Crystal  Space group  Theory  Heat of formation [eV atom⁻¹]
Ru2W2CN  I-4m2  DFT-r2SCAN  0.21